ωB97M-V//r²SCAN+rVV10 predicts that MoO2Cl2 adsorbed on a full inhibitor layer of butyltrihydroxysilane (bound by Si(nBu)(OH)3 + H* → SiC4H11O2* + H2O; 2.8 per nm²), less one molecule per cell, on amorphous SiO₂ with 4.1 OH/nm² (slab cell with a surface area of 1.45 nm²) (remark: not checked against measurements; one patch of a glass that a learned potential made; the slab has a lower form) has an energy change on adsorption of the intact molecule (negative if bound) of -1.05 eV. optB88-vdW//r²SCAN+rVV10 gives (cyclopentadienyl)tris(dimethylamido)hafnium adsorbed on a full inhibitor layer of hexanethiol (bound by HexSH → C6H13S* + ½ H2; 5.7 per nm²) on bare ruthenium(0001) (slab cell with a surface area of 1.57 nm²) (remark: not checked against measurements) an energy change on adsorption of the intact molecule (negative if bound) of -0.65 eV.